r2SCAN predicts that vacancy-mediated migration of Cd in ZrC (Fm$\bar{3}$m) (on the C sublattice, in a pair with one C vacancy) has a local magnetic moment on Cd in the most stable configuration of 0 μB, a relaxation volume in the lowest-energy state of 18.7 Å^3, a shortest Cd-Zr distance in the lowest-energy state of 2.62 Å and a shortest Cd-C distance in the lowest-energy state of 3.32 Å.
r2SCAN predicts that vacancy-mediated migration of Cd in TiAlN$_{2}$ (I4$_{1}$/amd) (ordered alloy, substitutional on the N site, paired with a N vacancy) has a Cd magnetic moment at the saddle point of 0 μB, a transition-state relaxation volume of 22.9 Å^3, a d$_{min}$(Cd-Ti) at the TS of 2.37 Å, a d$_{min}$(Cd-Al) at the TS of 2.37 Å and a d$_{min}$(Cd-N) at the TS of 2.54 Å.